Calculated properties

one-shot HSE06 on r2SCAN+rVV10 orbitals and geometries gives a suspended 8-cation-layer-thick membrane cut parallel to the (100) plane of polar orthorhombic HfO$_{2}$ (Pmn2_1) (indexed on a 3.4 × 5.1 × 3.8 Å cell, with 3 H2O taken up on each face per 39 Å² cell) (remark: this method missed its lab check; sensitive to the arrangement of H; the k-mesh can miss a band edge) an ionisation energy (from the bulk band edge, mean of both faces) of 6.74 eV.